Simulation summary

MoSi2 [I4/mmm], (112) surface, outer planes as cut: Si/Mo/Si/Si at depths of 0.0/0.6/1.3/2.0 Å, axes: 3.2 × 3.2 × 7.9 Å / rev-vdW-DF2 (remark: not checked against measurements) / workfunction: 4.93 eV [expt.: MoSi2 (I4/mmm): work function = 4.5 eV]
the gas-phase dissociative electron attachment e⁻ + WCl(OH) → WCl + OH⁻ / PBE0-D3(BJ)//ωB97X-D3(BJ) (remark: not checked against measurements; a ground state's spin is unsure) / E_th (thermochemical, 0 K): 3.15 eV
SiGe (space group F-43m) doped with 2.2×10²⁰ cm⁻³ N occupying 0.926% of the Si sublattice, ordered alloy, periodic array of neutral dopants, at the undoped r2SCAN lattice, no spin-orbit coupling / LAK on r2SCAN geometries (remark: not checked against measurements) / zone-folding-corrected conduction-band group velocity relative to the undoped band's, at the Fermi level that one electron per dopant would give: 0.93 / Bloch spectral weight of the unfolded CB where E_F would lie if each dopant donated one electron: 95 % / N contribution to the conduction band at the energy reached by filling it with one electron per dopant: 0.8 % / pre-doping CB weight on the replaced atom at E_F for 1 e⁻ per dopant: 0.4 %
isolated neutral Ni–W diatomic system, lowest electronic state found, relative to the separate atoms / scalar-relativistic r2SCAN (remark: not checked against measurements; lacks spin-orbit coupling, which matters here) / interaction energy at a separation of 1 Å: 135.0 eV / interaction energy at a separation of 1.1 Å: 80.01 eV / interaction energy at a separation of 1.2 Å: 47.17 eV / interaction energy at a separation of 1.3 Å: 27.49 eV / interaction energy at a separation of 1.4 Å: 15.55 eV / interaction energy at a separation of 1.5 Å: 8.289 eV
bond scission of adsorbed SiCl2(CH3)2 that gives SiCl(CH3)2* and Cl* on iridium (111) / r2SCAN+rVV10//rev-vdW-DF2 (remark: not checked against measurements) / energy change of the surface reaction, each species adsorbed on its own: -1.44 eV
cubic diamond (carbon), Co_i defect / HSE06 (remark: a lower state may be missing; less sure for a partly filled d or f shell; the host's gap may be too narrow; this method missed its lab check) / transition level ε(0/1+) measured from the VBM: 1.91 eV / transition level ε(0/1+) measured down from the CBM: 3.39 eV / transition level ε(1−/0) measured from the VBM: 2.95 eV / transition level ε(1−/0) measured down from the CBM: 2.35 eV
4H-SiC [P63mc], As migration by the interstitial mechanism, path: the lowest for long-range travel within one plane, charge +3 / r²SCAN (remark: a rival form or path lies close; not checked against measurements) / energy barrier to migration with the cell volume changed hydrostatically by -1.5%: 1.929 eV / energy barrier to migration with the cell volume changed hydrostatically by +1.5%: 2.375 eV / hopping barrier for (001) biaxial strain of -2%: 1.654 eV / hopping barrier for (001) biaxial strain of +2%: 2.712 eV / activation energy for migration in the most favorable orientation, uniaxially stressed along [100] to -1% strain: 2.036 eV / activation energy for migration in the most favorable orientation, uniaxially stressed along [100] to +1% strain: 2.264 eV
Ga in place of one Ru atom 3.0 Å below the Ru(10-10) surface / rev-vdW-DF2 (remark: this method missed its lab check on pure metals) / substitution energy of Ga for Ru (Ga referenced to gas-phase GaH3 minus 3/2 H2, Ru to solid Ru): -1.34 eV / segregation energy relative to the equivalent site 4.6 Å below the surface (negative if this site is favored): 0.12 eV
gaseous VO2Cl, name: chlorodioxovanadium / ωB97X-D3(BJ) / charge on the V atom from Hirshfeld population analysis (HPA): 0.75 e / Hirshfeld atomic charge of each O: -0.29 e / charge on the Cl atom from Hirshfeld population analysis (HPA): -0.17 e
In3AlAs4 [P-43m, cubic], W_i defect, an ordered alloy / HSE06 (remark: a lower state may be missing; spin-orbit coupling matters here, and is left out; less sure for a partly filled d or f shell; this method missed its lab check) / transition level ε(2+/3+) measured from the VBM: 0.44 eV / transition level ε(2+/3+) measured down from the CBM: 0.60 eV / transition level ε(1+/2+) measured from the VBM: 0.72 eV / transition level ε(1+/2+) measured down from the CBM: 0.32 eV
amorphous Ga-Zn oxide (Ga:Zn = 2:1), O atom (bonded to 1 Ga and 2 Zn; 3.99 Å from the defect) at interstitial H (charge -1; as a hydroxyl; nearest metals Ga at 2.5 Å, Ga at 2.5 Å, Zn at 2.9 Å, Ga at 3.0 Å and Ga at 3.2 Å) / r²SCAN (remark: not checked against measurements; a learned potential made the glass; metals trap two of the electrons, and in HSE06 such forms are almost never as stable as charge +1; includes a lasting rearrangement of the glass; without the cell's charged background, about 0.2 eV higher per unit of positive charge; with the core hole its sign may differ) / initial-state contribution to the O 1s binding energy shift from the average over O atoms in the defect-free film: -0.23 eV / initial-state O 1s core-level binding energy shift relative to the same atom in the defect-free structure: -0.03 eV
amorphous In-Ga-Zn-O (In:Ga:Zn = 2:2:1), In atom (bonded to 6 O at 2.13 to 2.35 Å), defect-free, quenched sample 3 / r2SCAN with semicore states (remark: such values missed their lab check, which had only other elements; a learned potential made the glass) / C_Q(¹¹⁵In): 155 MHz